compound; symmetry; case; theory; remark; result
monoclinic GaAl5P5As; Pm, #6; point defect Li_i^{0}, cell size N_atoms = 24; SCAN+rVV10; -; "calculated largest gap near EF 1.660 eV; calculated HOMO-LUMO gap 0.000 eV"
trigonal Co3PdNi2; P3m1, #156; (11-20) surface, 3.8 Å slab; HSE06 hybrid DFT; -; largest on-site spin moment 2.323 μ_B
Zn5S4Se; I-4; -; BEEF-vdW; -; hole conductivity effective mass (directional harmonic mean) 0.358 m_e
monoclinic Ag2GeSeTe2; Cm, #8; point defect Sb_Te, 1 in every 12 substituted; r2SCAN meta-GGA; -; "lattice parameter along the a axis 7.517 angstrom; b-axis length 13.19 angstrom; lattice parameter c 7.101 angstrom; mean dopant-site bond length (CN = 4) 2.678 angstrom; per-atom volume change ΔV/V0 -0.274 %"
tetragonal Fe2B; I4/mcm, #140; (100) surface, 10.0 Å slab; HSE06 hybrid DFT; doubtful: it includes the strain energy of another functional's geometry; γ_surf 3.11 J/m²
orthorhombic Ca6HfSe5S3; Fmm2, #42; -; DFT (PBEsol); -; "hole conductivity effective mass (directional harmonic mean) 0.545 m_e; VRH shear modulus G 32.15 GPa; aggregate Young's modulus Y (VRH) 79.04 GPa; largest normal-mode wavenumber at the simulation cell's Brillouin-zone center 280.8 cm⁻¹; mixing enthalpy with respect to Fm-3m Ca6HfS8 and Fm-3m Ca6HfSe8 9.310 meV atom⁻¹; Hill-averaged Poisson ratio 0.229"
rhombohedral Mg4NiAu2; R-3m, #166; -; PET-OMat-S (machine-learned potential); -; lowest zone-centre optic mode frequency (negative when imaginary) 53.70 cm⁻¹
orthorhombic YCu3Al2; Cmcm, #63; point defect Lu_Y, 1 in every 4 substituted; r2SCAN meta-GGA; -; "lattice parameter along the a axis 9.445 angstrom; b-axis length 7.766 angstrom; lattice parameter c 5.240 angstrom; mean dopant-site bond length (CN = 19) 3.248 angstrom; per-atom volume change ΔV/V0 -1.588 %"
Zr2PdH2; -; (100)-oriented film, ~8 Å thick; SOGGA; -; average DOS within approximately ±0.2 eV of the Fermi level 0.829 states/eV per atom
rhombohedral InAl3P3Sb; R3m, #160; (11-20) surface, 6.1 Å slab; HSEsol; -; ionization energy 5.55 eV
orthorhombic Sc2SbSe; Pnma, #62; (001) surface, 6.7 Å slab; optB88-vdW; -; work function φ 2.44 eV
tetragonal Hf3NbCN2; I4mm, #107; point defect O_C, 1 in every 5 substituted; HSE06 hybrid DFT; -; average DOS within approximately ±0.4 eV of the Fermi level 0.336 states/eV per atom